Computed values

Q: What does HSE06 ΔSCF on r²SCAN geometries give for an O atom (neighbours Ga at 1.88 Å (which has 3 O), Ga at 1.88 Å (4 O), Ga at 1.92 Å (4 O); 2.52 Å from the defect) at an O vacancy holding one H (charge -1; as H on metal; the missing O was bonded to 3 Ga; nearest metals Ga at 1.6 Å, Ga at 2.1 Å, Ga at 2.9 Å, In at 3.1 Å and In at 3.4 Å) in indium gallium oxide (amorphous, 1 In per 2 Ga) (remark: not checked against measurements; a learned potential made the glass; metals trap two of the electrons, and in HSE06 such forms are almost never as stable as charge +1; includes a lasting rearrangement of the glass; without the cell's charged background, about 0.2 eV higher per unit of positive charge)?
A: The O 1s core-level shift (CLS) from the mean O binding energy in the pristine film is 0.53 eV.

Task: estimate the HISS result for an O vacancy in amorphous In-Ga-Zn oxide (In:Ga:Zn = 1:4:1) (mean over sites) (remark: a learned potential made the glass; not checked against measurements).
Answer: lowest single-hop barrier, charge +2, vacancy moving 0.72 eV

Task: estimate the HSE06 result for the Zn–Be complex (Zn_Ga–Be_Ga) in wurtzite gallium nitride (net magnetization 0 μB (q = 0), 1 μB (q = -1)) (remark: one charge is never the lowest (negative U); from an extrapolated curve; such values missed their lab check).
Answer: reorganisation energy λ for q = 0, starting at the q = -1 equilibrium geometry 0.80 eV and reorganisation energy λ for q = -1, starting at the q = 0 equilibrium geometry 3.56 eV

Task: estimate the LDA on r²SCAN+rVV10 geometries result for ferroelectric orthorhombic (Pca2_1) Hf0.5Zr0.5O2(111) sandwiched between short-circuited Pt(111) electrodes (6 cation planes thick, ordered alloy, fcc Pt strained to fit the film, abrupt single-domain model, polarization counted from cubic fluorite, with 1/2 N added for each outermost cation at its top interface, polarized toward the top interface) (remark: the same calculation in HSE06 missed its lab check; an electrode reconstructed).
Answer: conduction-band offset from the electrode Fermi level (P away from the interface) 2.04 eV, electron barrier height for polarization directed toward the interface 1.78 eV, p-type Schottky barrier with polarisation pointing away from the interface 1.96 eV and hole Schottky barrier height with polarization pointing toward the interface 2.22 eV

Q: What does r²SCAN+rVV10 give for atomic N on the α-cristobalite SiO2(101) surface carrying 4.9 NH2 per nm² (coverage of 0.61 nm⁻²) (remark: the surface is metastable, as it has a lower form; at best metastable, as a reacted form is lower in r2SCAN+rVV10)?
A: The surface deformation energy is 0.50 eV, the interaction energy of the deformed adsorbate and surface is -0.82 eV, the dispersion component of the adsorption energy from the nonlocal correlation functional is -0.09 eV, the ΔE_ZPE on adsorption is 0.07 eV and the highest harmonic vibrational frequency of the adsorbate is 948 1/cm.

Task: estimate the r2SCAN result for an extra In atom in amorphous La2O3 (charge +3, mean over cells' lowest sites) (remark: this method missed its lab check; a learned potential made the glass).
Answer: shortest interatomic distance from In 2.09 Å

Q: What does r2SCAN give for an O atom (bonded to 4 In at 2.12 to 2.29 Å) in indium gallium oxide (amorphous, 3 In per 1 Ga) (no defects, quench #8) (remark: such values missed their lab check; a learned potential made the glass)?
A: The ¹⁷O QCC (C_Q) is 2.46 MHz and the EFG asymmetry parameter η is 0.43.

Task: estimate the r²SCAN+rVV10 on rescaled r²SCAN geometries result for phosphorus trapped by the niobium vacancy in niobium disilicide [P6_222] (P in V_Nb (4 Nb, 9 Si nearby), displaced host Si, solution energy with vacancy formation, P from PH3, H2 released, μ_Nb = elemental Nb) (remark: not checked against measurements).
Answer: E_sol (no ZPE) 4.51 eV and dissolution energy with r2SCAN zero-point correction 4.32 eV

Q: What does PBEsol on HSE06 geometries give for the H–Ga complex (H_i–Ga_Hf) in ordered Hf0.5Zr0.5O2 [Pc] (polar orthorhombic phase, Hf and Zr in alternate (001) planes, charge +1, spin 1/2, about C1 symmetry, nucleus: Hf with 7 O at 2.09 to 2.29 Å, 3.49 Å from the atom with the most spin) (remark: a lower, rearranged state exists; the isotropic part lacks core polarization)?
A: The A_iso(¹⁷⁷Hf) is -11.3 MHz and the dipolar ¹⁷⁷Hf hyperfine coupling constant T (A∥ = a_iso + 2T) is -0.26 MHz.

Task: estimate the PBEsol on HSE06 geometries result for Fe on C's site in C [Fd-3m] (charge +1, spin 1/2, about D2d symmetry, nucleus: Fe with 4 C at 1.75 Å, part of the defect and with the most spin) (remark: transition-metal guests' couplings missed their lab check; not a gapped ground state in this method; the orbital term is left out, and may be large).
Answer: ⁵⁷Fe Fermi contact coupling -4.34 MHz and iron-57 axial hyperfine constant (A∥ − A_iso)/2 3.95 MHz

Task: estimate the PBEsol result for the band of the twist of NH2 bonded to Hf and Si (mixed with the rock of NH2 bonded to Hf and Si; the lower in wavenumber of 2 such; one mode per cell) at the reacting site after the step N-H* + N-HfCl3* → (N)2HfCl2* + HCl (earlier: HfCl4 binds at N-H and loses Cl as HCl) on β-Si3N4(0001) functionalized with NH2 at 6.0/nm² and NH at 6.0/nm² (in-plane cell area of 1.5 nm²) (remark: not checked against measurements; another conformer than in r2SCAN+rVV10; the product may have lower forms; rough, from few k-points).
Answer: IR intensity per cell summed over both in-plane directions 11 km/mol

Task: estimate the harmonic transition-state theory on optB88-vdW//rev-vdW-DF2 result for the reaction Zr(cyclo[C(CH3)CHCCHCH])(MeCp)* → Zr(MeCp)* + cyclo[C(CH3)CHCCHCH]* on Al-terminated D023-ZrAl3(110) (remark: the same calculation in rev-vdW-DF2 missed its lab check on barriers; the saddle has no imaginary mode on a rigid slab; the barrier may be too low, as DFT didn't follow the whole path; DFT didn't follow the whole path).
Answer: log10 of the backward rate constant in site⁻¹ s⁻¹ at 300 °C and unit coverages 4.8

Task: estimate the RPBE//r²SCAN+rVV10 result for a neutral N atom on Si's site in H-covered Si(001)-2×1, strained by +3.0% in its plane (2.51 nm² cell) (remark: r2SCAN+rVV10 missed its lab check; includes a rearrangement of the surface).
Answer: surface-layer segregation energy, referenced to the ninth layer, negative if favourable -0.96 eV, E_seg(9→3), site below a dimer row, negative = favourable -0.53 eV, segregation energy from layer 9 to layer 4 (between dimer rows), negative if favorable 0.19 eV and ΔE_seg (L9 → L4, sub-dimer-row site), <0 favourable -0.26 eV

Q: What does r²SCAN+rVV10 give for the etch step HCl(g) → Cl (on 2 La) + H (on 1 OH) (HCl splitting its H-Cl bond, starting over La and O) on hydroxylated hexagonal La2O3(0001), with 10.0 OH per nm² (simulation cell of 1.20 nm²) (remark: not checked against measurements; the surface has many forms, and lower ones may exist; the surface is metastable, as it has a lower form)?
A: The energy of the product state with respect to the non-interacting reactants is -1.60 eV.

Q: What does PBEsol on r²SCAN geometries give for K substituting for Ti in pentatitanium trisilicide [P6_3/mcm] (lowest of the nonequivalent sites, elemental-reference or zero-vacancy-energy bounds for the rich limits, equilibrium with other compounds disregarded) (remark: not checked against measurements)?
A: The solution energy of K under Ti-rich conditions, relative to bulk K is 5.22 eV and the solution energy of K under Si-rich conditions, relative to bulk K is 3.88 eV.

Task: estimate the r2SCAN result for Si3Ge (space group P-4m2) in which N replaces 0.521% of the Si atoms (1.9×10²⁰ cm⁻³) (ordered alloy, periodic neutral dopants, site beside 4 Si, r2SCAN lattice of the undoped material, site symmetry m, SOC not included) (remark: not checked against measurements).
Answer: M_tot per dopant 1 μB, N magnetic moment 0.05 μB and magnetic moment on the nearest neighbors of N 0.23 μB